Crystal  Space group  Case  Method  Remark  Result
ZrN  Fm-3m  Zn on N's site  r2SCAN  -  Zn Bader charge -1.60 e; magnetic moment on the Zn atom 0.0 Bohr magnetons; relaxation volume 12.9 Å³; nearest Zn–Zr separation 2.44 angstrom
(101) face of alpha-cristobalite SiO2 carrying 4.9 hydroxyls per square nanometre as single silanols  -  Zn atom (bonded to 2 Cl, and to 2 O of the surface) of intact adsorbed ZnCl2, surface coverage 0.61 nm⁻²  r2SCAN on r2SCAN+rVV10 geometries  -  ground-state QTAIM charge of Zn 1.23 e; final-state partial charge on Zn from Bader analysis, including the charge of the core hole 1.81 e; adsorbate's uptake of Bader electrons in response to core ionisation (overstates the charge transfer) 0.16
indium gallium zinc oxide  P2/m  Sn substituting for Ga neighboring a native O interstitial, Ga and Zn ordered in rows, charge -1, atom: Zn with 6 O at 1.88 to 2.30 Å, 1.9 Å from the defect  r2SCAN  -  Zn Bader charge q (ground state) 1.35 e; defect-induced change in the Bader charge on zinc 0.02 e
Zn adatom on free-standing graphene with a divacancy having 4 edge C atoms substituted by N  -  at its landing site  r2SCAN+rVV10  -  q_Bader(Zn) 1.23 e; site-projected moment of Zn (Hirshfeld scheme) 0.00 Bohr magnetons; spin moment of the whole cell (N↑ − N↓) 0 Bohr magnetons; closest Zn–N distance 1.94 angstrom
aluminium nitride  P6_3mc  Zn_Al at the (0001) I2 stacking fault, in the q = -1 charge state  r2SCAN  -  Bader charge of Zn at the site nearest the fault plane 1.07 e; distance between zinc and its closest atom, for Zn on the site nearest the fault plane 2.016 angstrom; Bader charge on Zn in the bulk-like region far from the fault 1.10 e; Zn nearest-neighbour distance far from the fault plane 2.016 angstrom
Zn interstitial in a-Al2O3  -  charge state q = +1, lowest-energy site per supercell, averaged over supercells  r2SCAN  a learned potential made the glass  q_Bader(Zn) 0.76 e; spin moment of the whole cell (N↑ − N↓) 1 Bohr magnetons
zinc monoxide  -  Ta substituting for Zn, in the q = +3 charge state  r2SCAN  -  net atomic charge from Bader analysis for one Zn atom 5.4 Å from the center of the defect 1.23 e
gallium monophosphide  F-43m  Zn_Ga at the (111) intrinsic stacking fault, in the q = -1 charge state  r2SCAN (VASP)  -  Bader charge of Zn at the site nearest the fault plane 0.6 e; minimum Zn–P separation for the site nearest the fault plane 2.356 angstrom; off-center displacement of Zn at the site closest to the fault plane 0.00 angstrom; Bader charge on Zn in the bulk-like region far from the fault 0.6 e; minimum Zn–P distance far from the fault plane 2.350 angstrom; distance of the Zn atom from its ideal site in the bulk-like region far from the fault 0.00 angstrom
single Zn atom on S-deficient freestanding monolayer 1T-ZrS2, one S atom removed from the top surface  -  adsorption minimum, atom coming from beneath the sheet  r2SCAN+rVV10  -  q_Bader(Zn) 0.93 e; closest Zn–S distance 2.22 angstrom
TaC  Fm-3m  Zn migration by the interstitial mechanism  r2SCAN  -  QTAIM charge of Zn in the ground-state configuration 0.45 e; magnetic moment of the zinc atom in the minimum-energy configuration 0.0 Bohr magnetons; ground-state relaxation volume 17.9 Å³; d_min(Zn-C) in the lowest-energy configuration 1.97 angstrom; d_min(Zn-Ta) in the lowest-energy configuration 2.32 angstrom
one excess Zn atom in hydrogenated a-SiCN at 39 at.% H  -  charge state q = 0, lowest-energy site per supercell, averaged over supercells  r2SCAN  the glass is a bond-switching model  q_Bader(Zn) 0.81 e; spin moment of the whole cell (N↑ − N↓) 0 Bohr magnetons
bare Ru(0001) surface  -  Zn atom (bonded to 3 Ru of the surface) of the adsorbed product of the step ZnEt* → Zn* + Et* (earlier: ZnEt2 dissociates at its bond to Et), surface coverage 0.99 nm⁻²  r2SCAN on r2SCAN+rVV10 geometries  the product may have lower forms  ground-state QTAIM charge of Zn 0.17 e; final-state partial charge on Zn from Bader analysis, including the charge of the core hole 0.32 e; adsorbate's uptake of Bader electrons in response to core ionisation (overstates the charge transfer) 0.85